orthorhombic Co2Pd3Ni3 (Pmmm) | r²SCAN | longitudinal speed of sound in a polycrystal: 5.348 km/s | transverse speed of sound in a polycrystal: 2.701 km/s | elastic Debye temperature: 388.2 K
TiFeCoGe (F-43m) | MACE-MPA-0 (machine-learned potential) | longitudinal speed of sound in a polycrystal: 6.554 km/s | transverse speed of sound in a polycrystal: 3.348 km/s | elastic Debye temperature: 486.7 K
orthorhombic Al4SbAs3 (Amm2) | GGA-PBEsol | longitudinal speed of sound in a polycrystal: 5.435 km/s | transverse speed of sound in a polycrystal: 3.051 km/s | elastic Debye temperature: 348.2 K
cubic UPt4Au (F-43m) | PET-OMat-S (machine-learned potential) | longitudinal speed of sound in a polycrystal: 4.075 km/s | transverse speed of sound in a polycrystal: 2.176 km/s | elastic Debye temperature: 277.0 K
RuCuP (F-43m) | PET-OMat-S (machine-learned potential) | longitudinal speed of sound in a polycrystal: 5.875 km/s | transverse speed of sound in a polycrystal: 2.789 km/s | elastic Debye temperature: 390.8 K
cubic AgPdSn (F-43m) | PET-OMat-S (machine-learned potential) | longitudinal speed of sound in a polycrystal: 3.258 km/s | transverse speed of sound in a polycrystal: 0.858 km/s | elastic Debye temperature: 104.9 K
cubic Mn6FeInO2 (Fm-3m) | PET-OMat-S (machine-learned potential) | longitudinal speed of sound in a polycrystal: 4.444 km/s | transverse speed of sound in a polycrystal: 2.210 km/s | elastic Debye temperature: 289.5 K
cubic ScAgLiAl (F-43m) | HSE | longitudinal speed of sound in a polycrystal: 5.750 km/s | transverse speed of sound in a polycrystal: 3.446 km/s | elastic Debye temperature: 442.0 K
cubic BaTlO3 (Pm-3m) | MACE-MPA-0 (machine-learned potential) | longitudinal speed of sound in a polycrystal: 3.944 km/s | transverse speed of sound in a polycrystal: 2.078 km/s | elastic Debye temperature: 270.8 K
cubic antiperovskite Sr3SiO (Pm-3m) | MACE-MPA-0 (machine-learned potential) | longitudinal speed of sound in a polycrystal: 4.830 km/s | transverse speed of sound in a polycrystal: 2.995 km/s | elastic Debye temperature: 333.2 K
hexagonal manganese sulfide (P63/mmc) | GGA-PBEsol (remark: not the ground state) | longitudinal speed of sound in a polycrystal: 6.800 km/s | transverse speed of sound in a polycrystal: 3.902 km/s | elastic Debye temperature: 558.0 K [expt.: MnS (Fm-3m): Debye temperature 299 K (diffraction, divalent-ion scattering factors, X-ray Debye-Waller factors)]
rhombohedral Ca2Co3Cd (R-3m) | GGA-PBEsol | longitudinal speed of sound in a polycrystal: 4.642 km/s | transverse speed of sound in a polycrystal: 2.389 km/s | elastic Debye temperature: 310.6 K